{"formula": "(010)-oriented Hf2CrN3 surface", "sg": "Immm", "case": "8.9 Å thick film", "xc": "N12", "magnetic moment [μB/atom]": 0.39}
{"formula": "VPd3", "case": "(111)-oriented slab, thickness t ≈ 11 Å", "xc": "optB88-vdW", "magnetic moment [μB/atom]": 0.28}
{"formula": "Ni4Ag5", "sg": "I4/mmm", "xc": "DFT (r2SCAN)", "magnetic moment [μB/atom]": 0.26}
{"formula": "VCrMnGe", "sg": "F-43m", "case": "(110) surface, 8.1 Å film", "xc": "r²SCAN+rVV10", "remark": "doubtful", "magnetic moment [μB/atom]": 0.93}
{"formula": "Pt4CoNi3Ga4", "sg": "P-1", "xc": "DFT (r2SCAN)", "magnetic moment [μB/atom]": 0.18}
{"formula": "(11-20)-oriented Co4Pd surface", "sg": "R-3m", "case": "5.1 Å thick film", "xc": "DFT-PBEsol", "magnetic moment [μB/atom]": 1.47}
{"formula": "(100)-oriented RhNiCu2 surface", "sg": "I-4m2", "case": "3.6 Å thick film", "xc": "DFT (LDA)", "magnetic moment [μB/atom]": 0.09}
{"formula": "PbMnBr4", "sg": "P2/m", "case": "ultrathin sheet, 3 monolayers", "xc": "r²SCAN+D3(BJ)", "magnetic moment [μB/atom]": 0.83}
{"formula": "(0001)-oriented GdCd3 surface", "sg": "P63/mmc", "case": "4.9 Å thick film", "xc": "hybrid DFT (HSE06)", "magnetic moment [μB/atom]": 2.10}
{"formula": "(010)-oriented double perovskite La2NiTiO6 surface", "case": "8.3 Å thick film", "xc": "WC", "magnetic moment [μB/atom]": 0.20}
{"formula": "CoO2", "sg": "R-3m", "case": "sheet, 4 layers", "xc": "HSE06+D3(BJ)", "magnetic moment [μB/atom]": 0.33}
{"formula": "Pt (platinum)", "case": "(111)-oriented slab, about 9 Å thick, with cobalt in place of the outermost platinum", "xc": "DFT (r2SCAN)", "magnetic moment [μB/atom]": 1.17}
{"formula": "CoPt2Ni", "sg": "Pmm2", "xc": "r²SCAN+rVV10", "magnetic moment [μB/atom]": 0.92}
{"formula": "(110)-oriented Pt2Ni3 surface", "sg": "I4/mmm", "case": "7.6 Å thick film", "xc": "DFT (r2SCAN)", "remark": "doubtful", "magnetic moment [μB/atom]": 0.62}
{"formula": "(10-10)-oriented CrNi5 surface", "sg": "P-62m", "case": "11.0 Å thick film", "xc": "DFT-PBEsol", "magnetic moment [μB/atom]": 0.18}
{"formula": "(100)-oriented V3Co7 surface", "sg": "C2/m", "case": "6.2 Å thick film", "xc": "DFT (LDA)", "remark": "doubtful", "magnetic moment [μB/atom]": 0.24}